Simulation summary

PBEsol+SOC run on VZr2C2N in No. 139 finished: magnetic moment = 0.11 μB/atom
DFT (r2SCAN) run on In2AuTi in No. 123, ε = -3.6% along [001], all other strain components zero (remark: without LO-TO splitting) finished: ω_max(Γ) = 245 cm⁻¹
vdW-DF-cx run on Cu2NiSr in No. 160 finished: calculated energy band gap = 0.00 eV
PET-MAD-S 1.6 (machine-learned potential) run on ZnO in P63mc, +0.5% biaxial strain in the (11-20) plane (remark: without LO-TO splitting) finished: ω_max(Γ) = 557 cm⁻¹
DFT (r2SCAN) run on AlAgSiS4 in No. 82, (001)-plane biaxial strain: +1%, cell clamped out of plane finished: calculated Eg (direct) = 3.548 eV
PET-OMat-S (machine-learned potential) run on ZnPt4Ge2 in No. 123 finished: K0 = 162 GPa
hybrid DFT (HSE06) run on AlLaSeS in No. 6, (001) in-plane biaxial strain of -1.6% (remark: without LO-TO splitting) finished: ω_max(Γ) = 333 cm⁻¹
HISS run on Cd2YSbO6 in No. 146 finished: calculated Eg (direct) = 4.466 eV
GLLB-SC run on monoclinic Ga2S3 in Cc finished: calculated energy band gap = 3.40 eV [measured: band gap 3.2 eV]
r2SCAN+D3(BJ) run on TiPt2S2Se4 in P3m1, at 2 GPa (remark: without LO-TO splitting) finished: ω_max(Γ) = 335 cm⁻¹
HSEsol run on HfPt5 in Cmmm finished: volume per atom = 15.4 Å^3/atom
hybrid DFT (HSE06) run on KCsTeBr4I2 in No. 119 finished: me* = 0.39 m_0